Simulation summary

PbSnTe2 (space group Amm2), sheet, 1 layer
functional: rSCAN
remark: doubtful
ionisation energy: 4.20 eV

monoclinic niobium oxide dibromide (space group C2), two-dimensional structure, 2 layers
functional: rVV10
ionisation energy: 5.83 eV

rubidium nickel antimonide (Rb2NiSb2), slab cut parallel to the (100) plane, about 7 Å thick (on the ordered crystal's own axes)
functional: DFT-PBEsol
ionisation energy: 2.44 eV

triclinic Ca3SiO4Br2 (space group P-1), (110)-oriented surface, 8.8 Å film
functional: DFT-PBEsol
ionisation energy: 5.96 eV

rhombohedral platinum palladium selenide (Pt3PdSe8) (space group R-3m), two-dimensional structure, 1 layer
functional: rev-vdW-DF2
ionisation energy: 5.61 eV

monoclinic barium silver bismuth sulfide (BaAgBiS3) (space group P21/m), (001)-oriented surface, 8.8 Å film
functional: DFT-r2SCAN
ionisation energy: 5.52 eV

rhombohedral lutetium bismuth oxide (LuBiO3) (space group R3c), (11-20)-oriented surface, 8.8 Å film
functional: HISS
ionisation energy: 6.97 eV

BiSF (space group P63mc), (11-20) surface, 8.1 Å film
functional: DFT-r2SCAN
ionisation energy: 5.77 eV

CdSnWO6 (space group P42nm), (100) surface, 4.8 Å film
functional: DFT-PBEsol
ionisation energy: 7.37 eV

tetragonal magnesium cadmium zinc telluride (Mg2CdZn2Te5) (space group I-4m2), (100)-oriented surface, 8.9 Å film
functional: DFT-PBEsol
ionisation energy: 5.41 eV

RbAmO2F2 (space group R-3m), (11-20) surface, 6.3 Å film
functional: DFT-PBEsol
ionisation energy: 3.66 eV

zirconium diiodide, Br incorporated on the I sublattice (site 1 of 2) in a sheet, 1 in 24
functional: DFT-HSE06
ionisation energy: 4.49 eV

CuPbF6 (space group R-3), (11-20) surface, 10.8 Å film
functional: MS-PBEl
ionisation energy: 8.03 eV

tetragonal ZrOTe (space group P4/nmm), two-dimensional structure, 1 layer
functional: rVV10
ionisation energy: 5.34 eV

KZnP, (11-20) film, about 8 Å thick, with Na for the outermost K
functional: N12
ionisation energy: 4.42 eV

Rb2ZnAsH (space group P21/m), (010) surface, 8.4 Å film
functional: BEEF-vdW
ionisation energy: 2.72 eV

Al2CS (space group I-42d), (110) surface, 5.3 Å film
functional: WC
ionisation energy: 5.15 eV

orthorhombic magnesium mercury sulfide (MgHg2S3) (space group Imm2), (010)-oriented surface, 18.4 Å film
functional: DFT (LDA)
ionisation energy: 6.13 eV

orthorhombic potassium cyanide (space group Pmmn), (001)-oriented surface, 10.5 Å film
functional: DFT-PBEsol
ionisation energy: 6.31 eV

tetragonal cerium disulfide (space group P4/nmm), (100)-oriented surface, 8.0 Å film
functional: DFT-PBEsol
ionisation energy: 6.36 eV

NiPbF6 (space group R-3), (10-10) surface, 4.5 Å film
functional: DFT-r2SCAN
ionisation energy: 7.97 eV

hexagonal Sc4C2SbTe (space group P-6m2), (11-20)-oriented surface, 6.9 Å film
functional: TM
ionisation energy: 4.10 eV

AgSbS2 (space group P2/c), (001) surface, 10.8 Å film
functional: DFT-r2SCAN
ionisation energy: 5.58 eV

orthorhombic magnesium zinc sulfide (Mg2Zn3S5) (space group Imm2), (100)-oriented surface, 7.7 Å film
functional: DFT-r2SCAN
ionisation energy: 6.46 eV